| formula | space group | functional | result |
|---|---|---|---|
| BaGa₂O₄ (barium gallate) | P2₁, no. 4 | DFT-r2SCAN | ionisation energy of a hydrogen-like donor 70.75 meV; a_B* of a hydrogen-like donor 10.0 Å; static dielectric constant for point-charge screening 10.7 |
| B2 O6 Pb1 Sn1 | R3̄, no. 148 | DFT-r2SCAN | ionisation energy of a hydrogen-like donor 57.18 meV; a_B* of a hydrogen-like donor 9.1 Å; static dielectric constant for point-charge screening 14.4 |
| scheelite zirconium orthogermanate | - | DFT-r2SCAN | ionisation energy of a hydrogen-like donor 118.92 meV; a_B* of a hydrogen-like donor 3.6 Å; static dielectric constant for point-charge screening 17.1 |
| As2 Cs1 H2 O8 Sc1 | P1̄, no. 2 | DFT-r2SCAN | ionisation energy of a hydrogen-like donor 164.51 meV; a_B* of a hydrogen-like donor 5.6 Å; static dielectric constant for point-charge screening 8.8 |
| GaO(OH) (gallium oxide hydroxide) | P2₁2₁2₁, no. 19 | DFT-r2SCAN | ionisation energy of a hydrogen-like donor 36.44 meV; a_B* of a hydrogen-like donor 16.2 Å; static dielectric constant for point-charge screening 12.1 |
| As1 B1 Ba1 O5 | P3₁21, no. 152 | DFT-r2SCAN | ionisation energy of a hydrogen-like donor 157.19 meV; a_B* of a hydrogen-like donor 5.8 Å; static dielectric constant for point-charge screening 8.6 |
| MgZn7C4O16 | Pm | DFT-r2SCAN | ionisation energy of a hydrogen-like donor 60.86 meV; a_B* of a hydrogen-like donor 10.3 Å; static dielectric constant for point-charge screening 11.6 |
| RbCaH3 | Pm-3m | DFT-r2SCAN | ionisation energy of a hydrogen-like donor 112.71 meV; a_B* of a hydrogen-like donor 6.7 Å; static dielectric constant for point-charge screening 9.7 |
| Ga10 Lu5 O24 Sc1 | I4₁22, no. 98 | DFT-r2SCAN | ionisation energy of a hydrogen-like donor 28.53 meV; a_B* of a hydrogen-like donor 17.3 Å; static dielectric constant for point-charge screening 14.5 |
| B2 Ge1 O6 Pb1 | R3̄, no. 148 | DFT-PBEsol | ionisation energy of a hydrogen-like donor 47.92 meV; a_B* of a hydrogen-like donor 9.6 Å; hydrogenic acceptor ionization energy E_A 217.79 meV; acceptor Bohr radius 2.4 Å; static dielectric constant for point-charge screening 16.1 |
| Li₂CaGeO₄ (lithium calcium germanate) | I4̄2m, no. 121 | DFT-r2SCAN | ionisation energy of a hydrogen-like donor 110.76 meV; a_B* of a hydrogen-like donor 7.1 Å; static dielectric constant for point-charge screening 9.4 |